Simulation summary

orthorhombic HfTi3O8 (Immm), +0.8% uniaxial deformation along [100]; PBEsol; effective mass of electrons 1.00 m_e
rhombohedral In4Al3As6Sb (R3m); PET-OMAD-S (machine-learned potential); bulk elastic modulus 56 GPa
TaTcIrIn (P42/mmc); LAK; DOS near E_F (about ±0.2 eV) 0.093 states/eV per atom
CaZrPb2O6 (P4mm); r2SCAN; V/N 14.9 A^3/atom